Computed values

## scheelite-type potassium tetraoxotechnetate(VII)
r2SCAN meta-GGA results
calculated density: 3.31 g cm⁻³
energy above the convex hull of competing phases: -157 meV per atom
cohesive energy per atom: 4.93 eV/atom

## cesium nickel tribromide in Pm-3m
r2SCAN+rVV10 results
magnetic moment: 0.00 μB/atom

## CmFe2AsN in Cmcm
r2SCAN meta-GGA results
maximum local moment m_max: 6.51 μB
μ_0M_s: 0.12 T
modulus of the electron spin polarization P(E_F): 34 %
min(E_non-FM) − E_FM: -119 meV per magnetic atom

## LuHfFe3Ga in P-3m1
r2SCAN meta-GGA results
magnetic moment: 0.00 μB/atom

## La3BeScS7 in P6_3
HSE06 hybrid DFT results
volume: 23.0 Å³/atom

## TlAgHgTeSe in Cmc2_1
an optimally tuned hybrid with spin-orbit coupling results
calculated bandgap: 1.40 eV

## CeCrOsO6 in P312
r2SCAN with spin-orbit coupling in second variation results
orbital magnetic moment of the most magnetic atom (r2SCAN): -0.032 μB

## KPt3Si in Cmcm
r2SCAN meta-GGA results
volume: 25.1 Å³/atom